Ag7Zn3 (C2/m), -2% biaxial strain in the (001) plane | DFT-r2SCAN | longest distance from Ag to its first shell of neighbours 2.959 Å | strain normal to the (001) plane 2.834 %